Computed values

Task: estimate the DD-PBE0 result for interstitial Cu at the Σ7 (321)[-111] symmetric tilt grain boundary in diamond-cubic Si (charge 0, one solute atom per 1.66 nm²) (remark: not checked against measurements; its electronic state is unsure).
Answer: segregation energy at the most stable site, relative to an interstitial site in bulk Si (negative = favorable segregation) -0.72 eV